First-principles data

(10-1)-oriented monoclinic nickel tantalum vanadium oxide NiTaVO<sub>6</sub> surface in C2/m, no. 12
functional: DFT-r2SCAN
specific surface energy: 0.92 J/m^2

Sr2HfSe4 in Pbam, (201) surface
functional: r2SCAN+rVV10
specific surface energy: 0.52 J/m^2

Cs2BaPbV2O8 in P21, (010) surface
functional: DFT-r2SCAN
specific surface energy: 0.34 J/m^2

Sr3La4O9 in Cc, (110) surface
functional: DFT-r2SCAN
specific surface energy: 0.98 J/m^2

(101)-oriented tetragonal Ge1 Rh2 Te1 Zr2 surface in P-4m2, no. 115
functional: DFT-PBEsol
remark: may be polar
specific surface energy: 1.68 J/m^2

ScAgSn in F-43m, (111) surface
functional: DFT-r2SCAN
specific surface energy: 1.34 J/m^2

La2O in P4/mmm, (103) surface
functional: DFT-r2SCAN
specific surface energy: 0.84 J/m^2

(10-13)-oriented hexagonal scandium zirconium phosphide Sc<sub>4</sub>ZrP<sub>5</sub> surface in P6<sub>3</sub>/mmc, no. 194
functional: DFT-PBEsol
specific surface energy: 1.58 J/m^2

(100)-oriented monoclinic As2 Cd4 Ga1 In1 S4 surface in Cm, no. 8
functional: r2SCAN+rVV10
specific surface energy: 0.56 J/m^2

(211)-oriented tetragonal Be2 H1 P1 surface in I-42d, no. 122
functional: DFT-r2SCAN
remark: perhaps lowered by a distortion
specific surface energy: 0.17 J/m^2

Sr4Sb2Se in Pbam, (111) surface
functional: r2SCAN+rVV10
specific surface energy: 0.60 J/m^2

(10-12)-oriented trigonal scandium hafnium nitride ScHf<sub>2</sub>N<sub>3</sub> surface in P-3m1, no. 164
functional: DFT-r2SCAN
specific surface energy: 1.64 J/m^2

(100)-oriented C15 Laves phase BaPd<sub>2</sub> surface
functional: DFT-r2SCAN
specific surface energy: 0.92 J/m^2

(010)-oriented orthorhombic rubidium bismuth fluoride RbBiF<sub>4</sub> surface in Ama2, no. 40
functional: DFT-r2SCAN
specific surface energy: 0.17 J/m^2

(111)-oriented tetragonal zinc gallium tin nitride ZnGa<sub>2</sub>SnN<sub>4</sub> surface in P-42m, no. 111
functional: DFT-r2SCAN
remark: may be polar
specific surface energy: 1.87 J/m^2

SrIn2O4 in Fd-3m, (100) surface
functional: DFT-r2SCAN
remark: may be polar
specific surface energy: 1.45 J/m^2

(011)-oriented orthorhombic gallium tantalum niobium oxide Ga<sub>2</sub>TaNb<sub>3</sub>O<sub>12</sub> surface in Cmmm, no. 65
functional: DFT-r2SCAN
specific surface energy: 1.01 J/m^2

hexagonal SrAg<sub>4</sub>Au intermetallic in P-6m2, no. 187, (10-11) surface plane
functional: DFT-PBEsol
specific surface energy: 0.96 J/m^2

(11-26)-oriented rhombohedral Ca1 N3 Nb1 O3 Sc1 Ta1 surface in R3, no. 146
functional: DFT-r2SCAN
specific surface energy: 1.53 J/m^2

(12-30)-oriented hexagonal B1 P3 Sr3 surface in P6<sub>3</sub>/m, no. 176
functional: DFT-r2SCAN
remark: may be polar
specific surface energy: 0.55 J/m^2

monoclinic Na<sub>2</sub>InAlSn<sub>4</sub> intermetallic in Cc, no. 9, (110) surface plane
functional: r2SCAN+rVV10
remark: may be polar
specific surface energy: 0.70 J/m^2

(0001)-oriented rhombohedral Hf2 K2 N3 O2 Y1 surface in R-3m, no. 166
functional: DFT-r2SCAN
remark: may be polar
specific surface energy: 0.84 J/m^2

(010)-oriented orthorhombic Al1 C4 N1 Si4 surface in Cmc2<sub>1</sub>, no. 36
functional: DFT-r2SCAN
specific surface energy: 2.46 J/m^2

ZnSnS2 in P63mc, (11-23) surface
functional: DFT-r2SCAN
remark: may be polar
specific surface energy: 0.36 J/m^2